DFT results

the reaction TaNCl* → TaCl* + N* on N-terminated ε-TaN(10-11) by rev-vdW-DF2 (remark: this method missed its lab check; the saddle has no imaginary mode on a rigid slab) -> ETS − EIS, with the adsorbed reactant as initial state 1.39 eV
breakdown of CNH2 already adsorbed on molybdenum (110) into NH2* and adsorbed C by r2SCAN+rVV10//rev-vdW-DF2 (remark: the same calculation in rev-vdW-DF2 missed its lab check) -> ETS − EIS, with the adsorbed reactant as initial state 1.10 eV
reaction CH2NH2* → CH2* + NH2* on Si/Ti-terminated C54-TiSi2(131) (axes a < b < c) by r2SCAN+rVV10//rev-vdW-DF2 (remark: the same calculation in rev-vdW-DF2 missed its lab check) -> ETS − EIS, with the adsorbed reactant as initial state 0.91 eV
dissociation of adsorbed MoOI4 into adsorbed MoI4 and O on Mo/Si-terminated tetragonal MoSi2(110) by RPBE//rev-vdW-DF2 -> ETS − EIS, with the adsorbed reactant as initial state 0.75 eV, apparent activation energy relative to the gas-phase reactant -3.33 eV
fragmentation of adsorbed COOH into CO and OH adspecies on Si-terminated TaSi2(10-12) by RPBE//rev-vdW-DF2 (remark: the surface itself rearranges) -> ETS − EIS, with the adsorbed reactant as initial state 1.01 eV
the reaction N2H4* → 2 NH2* on Mo/N-terminated β-Mo2N(001) by rev-vdW-DF2 (remark: this method missed its lab check) -> ETS − EIS, with the adsorbed reactant as initial state 0.25 eV, apparent activation energy relative to the gas-phase reactant -1.56 eV
the reaction Co(CH2CHCH2)(CO)3* → Co(CH2CHCH)(CO)3* + H* on Co/Si-terminated CoSi(100) by optB88-vdW//rev-vdW-DF2 (remark: the same calculation in rev-vdW-DF2 missed its lab check) -> ETS − EIS, with the adsorbed reactant as initial state 0.54 eV, apparent activation energy relative to the gas-phase reactant -1.40 eV
the reaction SiHF3* → SiF3* + H* on Si-terminated tetragonal WSi2(112) by optB88-vdW//rev-vdW-DF2 (remark: the same calculation in rev-vdW-DF2 missed its lab check) -> ETS − EIS, with the adsorbed reactant as initial state 0.64 eV, apparent activation energy relative to the gas-phase reactant 0.35 eV